Within HISS, an interface-adjacent H interstitial in the Si3N4/GaN(1-100) heterostructure (z = 1.3 Å into a-Si3N4 (z = 0 at interface 2), nearest bonded atoms 1 N at q = +1 and 1 Si at q = -1) (remark: one site in one model; a metastable level in HSE06; the H stays a proton, with its electrons on the stack's own atoms; the same calculation in HSE06 missed its lab check) is found to have a transition level above valence band of GaN (0/-1) of 2.80 eV.

Zr at the Al position paired with Zn at the Al position in corundum (Al2O3) (minimum-energy configuration at every charge state) was studied in HSEsol (remark: the supercell may bias an open shell's anisotropy; not checked against measurements), where its lowest principal value of the elastic dipole (positive if it expands the crystal) (charge +1, Fermi level at the valence band top) equals 23.2 eV, its middle principal value of the elastic dipole (positive if it expands the crystal) (charge +1, Fermi level at the valence band top) equals 25.5 eV and its highest principal value of the elastic dipole (positive if it expands the crystal) (charge +1, Fermi level at the valence band top) equals 27.6 eV.

Within r2SCAN molecular dynamics, one impact of a neutral 50 eV Ar atom on hydroxylated monoclinic HfO2(-111), 2.3 terminal and 2.3 bridging OH groups per square nanometre, after 4.6 OH-to-fluorine exchanges per square nanometre (at the instant of maximum force on the projectile, normal incidence onto a 0 K slab, aimed 0.1 Å from the highest Hf, flight line 1.88 Å from F (0.6 Å above the top) and 0.10 Å from Hf (0.4 Å below the top)) (remark: the pseudopotentials make the closest collision's repulsion too high; one trajectory, not a mean) is found to have a force on the projectile of 152.5 eV/Å, a distance from the projectile to the nearest Hf atom of 1.37 Å, a depth of the projectile (below the host's highest atom, negative above it) of -0.93 Å and a kinetic energy of the projectile of 1.62 eV.

the reaction Ir(C2H4)2(acac)* → Ir(CH3C(O)CC(CH3)O)(C2H4)2* + H* on Ir(111) precovered with 5.6 NH per nm² (1.61 nm² cell, acac: acetylacetonate) was studied in RPBE//rev-vdW-DF2 (remark: the layer has a lower arrangement that the search missed; the layer rearranges into a higher form than its reference, and a lower one may exist; the search may have missed a lower arrangement of the layer), where its energy of the transition state relative to the gas-phase reactant equals 3.00 eV and its energy of the transition state less that on the clean surface, both relative to the gas equals 2.06 eV.

Within r2SCAN+rVV10, an aluminum vacancy located in the (21-30) 180° domain wall of wurtzite-structure AlN (IDB* wall with one kink per 2.5 unit cells, moving by kink propagation, q = -3, wall area per defect 123 Å²) (remark: not checked against measurements) is found to have a barrier for the same area of wall without the defect of 1.518 eV.

Within r2SCAN+rVV10, the reaction GeH3C4H9(g) → GeH2C4H9* + H* (dissociative adsorption) at the two atoms of one dimer (bare Ge and bare Ge) on otherwise H-covered Ge(001) with a (2×1) reconstruction (surface supercell of 2.56 nm²) is found to have a length of the new Ge-Ge bond in the product of 2.43 Å and a length of the new H-Ge bond in the product of 1.54 Å.

Within HSE06, Al on Zr's site next to Al on Zr's site in monoclinic ZrO2 in P21/c (charge -1, spin 1/2, about C1 symmetry, nucleus: O with 1 Al at 1.96 Å and 2 Zr at 2.02 to 2.04 Å, 2.54 Å from the atom with the most spin) (remark: this charge is never the stable one) is found to have a net p spin on the atom (in its PAW sphere) of 0.028 electrons.

Within r2SCAN on r2SCAN+rVV10 geometries, 2H-MoS2 (space group P63/mmc) with Sn replacing 4.17% of the Mo atoms (7.7×10²⁰ cm⁻³) (no SOC, bulk layered, periodic neutral dopants at the undoped r2SCAN+rVV10 lattice constants, mm2 site) (remark: not checked against measurements; another form is close in energy, and other methods may prefer it; its carriers are neither clearly free nor bound; the valence band edge is ill-defined) is found to have a computed mean energy of the minority-spin impurity band in the gap (above the valence band edge) of 0.19 eV, a computed bottom of the minority-spin impurity band in the gap (above the valence band edge) of 0.09 eV, a computed top of the minority-spin impurity band in the gap (above the valence band edge) of 0.25 eV, a filling of the minority-spin impurity band in the gap of 0.0 %, a share on Sn of the minority-spin impurity band in the gap of 4 % and a share on Sn's neighbors of the minority-spin impurity band in the gap of 5 %.

An O atom (bonded to 3 In and 1 Zn; 3.91 Å from the defect) at interstitial H (charge -1; as H on metal; nearest metals Zn at 1.6 Å, In at 1.9 Å, In at 3.1 Å, In at 3.3 Å and Zn at 3.5 Å) in a-InGaZnO (In:Ga:Zn = 2:1:3) was studied in HSE06 on r2SCAN geometries (remark: such values missed their lab check; a learned potential made the glass; usually not the lowest form at this charge), where its quadrupole coupling C_Q of ¹⁷O equals 2.40 MHz.

Within RPBE on r2SCAN geometries, La migration by the vacancy mechanism in Ru2Al3 in I4/mmm (on Ru's site, paired with a vacancy of Ru, rich limits set by the pure elements or spontaneous vacancies, ignoring other compounds) (remark: the same calculation in r2SCAN missed its lab check; diffusion in real samples may be far faster) is found to have an activation energy of diffusion with equilibrium vacancies (Ru-rich) of 4.47 eV and an activation energy of diffusion with equilibrium vacancies (Al-rich) of 2.79 eV.

Within r2SCAN, an O atom (bonded to 3 In and 1 Zn; 3.16 Å from the defect) at an O vacancy (charge +2; the missing O was bonded to 2 In and 2 Zn; nearest metals Zn at 2.1 Å, Zn at 2.3 Å, In at 2.4 Å, In at 2.4 Å and Zn at 2.8 Å) in amorphous InZnO_x (In/Zn = 1/2) (remark: not checked against measurements; a learned potential made the glass; includes a lasting rearrangement of the glass; without the cell's charged background, about 0.2 eV higher per unit of positive charge; with the core hole its sign may differ) is found to have an initial-state O 1s binding-energy shift (relative to its element's mean in the defect-free film) of -0.42 eV and an initial-state O 1s binding-energy shift (relative to the same atom without the defect) of 0.11 eV.

A Ga atom (bonded to 4 O at 1.81 to 1.95 Å) in amorphous InGaO_x (In/Ga = 2/1) (defect-free, melt-quenched sample 7) was studied in LAK on r2SCAN geometries (remark: such values missed their lab check; a learned potential made the glass; the sign means little, as η is near 1), where its quadrupole coupling C_Q of ⁷¹Ga equals 22.2 MHz.